r²SCAN+rVV10//rev-vdW-DF2 predicts that the loss of one H atom from adsorbed CH₃N(CH₃)CH₂CHN(CH₃)CH₃ to the Al/Co-terminated CoAl(110) surface, leaving CH₃N(CH₃)CH₂CHN(CH₂)CH₃* and H* (remark: the same calculation in rev-vdW-DF2 missed its lab check; the slab's lower magnetic state isn't used) has an activation barrier from the adsorbed reactant of 0.43 eV.
transition-state theory on ωB97M-V//r²SCAN+rVV10 predicts that the reaction MoO2Br* + H2 → MoHO2* + HBr on SiOCH modeled as methylated amorphous SiO₂ with 2.8 Si-CH₃ and 1.4 OH groups per nm², following O-H* + MoO₂Br₂ → O-MoO₂Br* + HBr (1.45 nm² cell, gas at 10 Pa) (remark: not checked against measurements; one patch of a glass that a learned potential made; the slab may have a lower form) has a log10 of the net rate per site in s⁻¹, ignoring competing reactions (150 °C) of -15.5, a log10 of the net rate per site in s⁻¹, ignoring competing reactions (250 °C) of -12.0, a log10 of the net rate per site in s⁻¹, ignoring competing reactions (350 °C) of -9.7 and a log10 of the net rate per site in s⁻¹, ignoring competing reactions (450 °C) of -8.0.